DFT results

compound  system  method  remark  shortest bond length Fe-C [Å]  longest bond length Fe-C [Å]  bond length Fe-N (to the surface) [Å]  height above the adsorbate-free surface's top heavy atom [Å]
β-Si₃N₄(0001) surface with 6.0 NH₂ and 6.0 NH groups per nm²  Fe atom (in C4FeO4; bonded to 4 C, and to N of the surface) of the adsorbed product of the step Fe(CO)5 → Fe(CO)4* + CO, 0.67 nm⁻² coverage  r2SCAN+rVV10  the product may have lower forms  1.74  1.79  2.09  2.0